First-principles data

With PET-MAD-S 1.6 (machine-learned potential), we obtain for Ca3In2Ga (Cmmm) a Hill shear modulus of 19.23 GPa, a VRH Young's modulus of 49.22 GPa, a ν_H of 0.280, a longitudinal acoustic velocity (polycrystalline average) of 3.814 km/s, a transverse elastic wave velocity in the polycrystal of 2.110 km/s and a θ_D from the mean sound velocity of 233.6 K. Calculations on Y2S2Se (#71) with r2SCAN yield a calculated density of 3.858 g/cm^3, a mean nearest-neighbour distance of 2.753 Å, a length of lattice vector a of 4.034 Å, a b-axis length of 5.380 Å, a c-axis length of 12.73 Å and a mean distance d_avg of the 6 nearest atoms from the Y site of 2.774 Å. Calculations on MoCu2Al (#10) (constrained to the TiCu2Al lattice) with r2SCAN (remark: doubtful) yield a mean Fermi velocity ⟨v_F⟩ of 3.524 10⁵ m/s. Calculations on Fe6CoNi2Pd3 (#12) with EAM (force field) yield a Hill shear modulus of 47.82 GPa, a VRH Young's modulus of 129.8 GPa, a highest Γ-point phonon frequency of the simulation cell of 269.3 cm-1, a mixing enthalpy with respect to Cmmm Fe2NiPd and Cmmm Fe2CoPd of 0.071 meV/atom, a ν_H of 0.357 and a longitudinal acoustic velocity (polycrystalline average) of 4.836 km/s. Calculations on Rh2In3Sn (#42) with BEEF-vdW (remark: doubtful) yield a mixing enthalpy with respect to I4/mcm RhSn2 and I4/mcm RhIn2 of -5.707 meV/atom. Calculations on dihafnium silicide (#140) (+2.4% biaxial strain in (001), no Poisson relaxation) with HSEsol yield a calculated band gap of 0.00 eV. Calculations on V4AuC2P (P-6m2) with HSE06 yield a mean density of states in a window of roughly ±0.2 eV centred on E_F of 0.496 states/eV per atom. With rev-vdW-DF2, we obtain for ZrWS3Se (#156) a calculated band gap of 0.00 eV. With PET-OMat-S (machine-learned potential), we obtain for Mg2Zn3CdSe2Te4 (#5) a heat of formation of -0.68 eV per atom. Calculations on ZnN (#216) with r2SCAN (remark: without LO-TO splitting) yield a maximum zone-center phonon frequency (no LO-TO splitting) of 423 cm-1. With PBEsol, we obtain for V2WSi6 (C222) (remark: without LO-TO splitting) a maximum zone-center phonon frequency (no LO-TO splitting) of 448 cm-1. With PET-OMat-S (machine-learned potential), we obtain for MgPb2SnS4 (#10) (uniaxially strained by -1.2% along [100]) (remark: without LO-TO splitting) a maximum zone-center phonon frequency (no LO-TO splitting) of 235 cm-1. With rVV10, we obtain for InAlCl6 (#5) ((001) in-plane biaxial strain of -0.5%) an elastic strain energy of 0.275 meV/atom and an average in-plane stress (tensile positive) of -0.359 GPa. Calculations on Zn5SeTe4 (Imm2) with r2SCAN yield a hole effective mass m_h* harmonically averaged over directions of 0.253 m0. Calculations on Nb2ZnC (#194) ((10-10) in-plane biaxial strain of +1%) with r2SCAN (remark: without LO-TO splitting) yield a maximum zone-center phonon frequency (no LO-TO splitting) of 653 cm-1. With r²SCAN+SOC, we obtain for Cu4Hg2SiGeS8 (Pm) a calculated band gap of 0.55 eV. Calculations on Sr2IrRhN2 (#47) with r²SCAN+SOC yield an average volume per atom of 18.5 A^3/atom. With r2SCAN, we obtain for La3CuSnSe7 (#173) ((0001) in-plane biaxial strain of -1.2%) a length of lattice vector a of 10.64 Å, a c-axis length of 6.506 Å, a calculated density of 5.995 g/cm^3, a mean nearest-neighbour distance of 2.578 Å, a min. Sn–1NN distance of 2.506 Å and a d_max from Sn to its first coordination shell of 2.539 Å. In experiments on unstrained La3CuSnSe7 (hexagonal, P63), a = 10.721, c = 6.277 Å and the density is 6.1208 g/cm³ (calculated from X-ray cell). With r2SCAN, we obtain for α-tin(II) sulfide (#62) (uniaxially strained by -2% along [001]) (remark: without LO-TO splitting) a maximum zone-center phonon frequency (no LO-TO splitting) of 294 cm-1. Calculations on RbCdYF6 (#149) with r2SCAN yield an ε(0) of 5.6. Calculations on LuCoH6 (#166) (+2.25% biaxial strain in (0001), no Poisson relaxation) with HSE06 yield a calculated band gap of 2.33 eV. Calculations on Ti2Ni (#139) (+2.4% biaxial strain in (001), no Poisson relaxation) with EAM (force field) yield an elastic strain energy of 12.53 meV/atom and an average in-plane stress (tensile positive) of 5.173 GPa. Calculations on BaSrLa4Mg2O10 (I422) with TASK yield an average electron effective mass of 1.01 m0. With SCAN, we obtain for ScInN2 (P4mm) a calculated minimum direct energy gap of 1.004 eV.